Crystal & Space group & System & Functional & Result \\
\hline
PtCo5Al6 & Cmmm & - & GGA-PBEsol & E$_{f}$ -0.7 eV atom⁻¹ \\
CoNiW$_{2}$P$_{4}$ & P$\bar{3}$m1 & at 1.5 GPa & PET-OMat-S (machine-learned potential) & cell volume per atom 13 Å3/atom \\
Ni5Sn2 & P4/mmm & on the lattice of Pt5Sn2 & WC & average DOS within approximately ±0.2 eV of the Fermi level 0.668 states/eV per atom \\
MgCo$_{6}$GaC$_{2}$ & Fm$\bar{3}$m & - & r²SCAN & average DOS within approximately ±0.2 eV of the Fermi level 0.472 states/eV per atom; electron spin polarization in an energy window around E$_{F}$ 25.39 %; largest local magnetic moment (spin contribution) 0.965 Bohr magnetons \\
Mo$_{3}$VS$_{8}$ & P$\bar{6}$m2 & - & rev-vdW-DF2+SOC & average DOS within approximately ±0.4 eV of the Fermi level 0.179 states/eV per atom; largest local magnetic moment (spin contribution) 0.642 Bohr magnetons; max. abs. orbital moment on a single atom 0.001 Bohr magnetons \\
Co$_{8}$Ag & I4/mmm & - & MACE-MPA-0 (machine-learned potential) & E$_{f}$ 0.2 eV atom⁻¹ \\
C$_{26}$H$_{18}$N$_{4}$Ni & Cmc2$_{1}$ & at 4.5 GPa & LDA & average electron effective mass 1.90 m₀ \\
TiPd4Ge3 & I4/mmm & - & BEEF-vdW & cell volume per atom 16 Å3/atom \\